Calculated properties

HSE06 on r2SCAN geometries run on α-Ga2O3 (R-3c) with Ti on 3.12% of the Ga sites (1.3×10²¹ cm⁻³), periodic array of neutral dopants, at the undoped r2SCAN lattice, site symmetry 1, no spin-orbit coupling (remark: not checked against measurements; another form is close in energy, and other methods may prefer it) finished: share of the conduction band edge on Ti = 0.3 %, spin splitting of the conduction band edge (minority minus majority) = 0.005 eV